Simulation summary

According to r2SCAN meta-GGA, ScWC2 [I4_1/amd, No. 141] has a total magnetic moment per atom of 0.00 μ_B/atom.

According to r²SCAN+rVV10, the (210) surface of NaLiTe [Pnma] has a surface energy γ of 0.48 J/m^2.

At the r²SCAN+rVV10 level, AgMgGaSe3 [Cm, No. 8] shows a mean atomic volume of 25.1 Å³ per atom.

At the G0W0@r²SCAN level, CoNiSi4 [R-3m, No. 166] shows a hot-electron lifetime at 2 eV (G0W0) of 23.1 fs, a G0W0 electron inelastic mean free path at 2 eV of 14.4 nm, a G0W0 electron inelastic mean free path at 5 eV of 3.9 nm, a G0W0 hole lifetime at 2 eV of 12.7 fs and a G0W0 hole inelastic mean free path at 2 eV of 2.9 nm.